First-principles data

* amorphous SiO$_{2}$ surface model (OH coverage = 4.1 nm⁻²), band of the scissor of CH2 bonded to C and Si (one mode per cell) at the reacting site after the step O-H* + O-Si(nPr)Cl2* → (O)2Si(nPr)Cl* + HCl (earlier: Si(nPr)Cl3 binds at O-H and loses Cl as HCl), 1.5 nm² cell: rev-vdW-DF2 (remark: not checked against measurements; one small patch, and a learned potential made the glass; the product may have lower forms) infrared intensity per cell for polarization perpendicular to the surface 3.9 km/mol
* aminated monoclinic HfO2(001), with 3.8 bridging NH2 and 3.8 bridging OH per nm², gain peak (mostly the O-H stretch of hydrogen-bonded OH bonded to two Hf) in the infrared difference spectrum (after less before, reacting groups only, field normal to the surface, 20 cm-1 line width) of the step N-H* + HfCl4 → N-HfCl3* + HCl, 1.1 nm² cell: r2SCAN+rVV10 (remark: not checked against measurements; the product may have lower forms) per-cell gain in infrared absorption intensity, given as that of one equally tall line 1.6 km/mol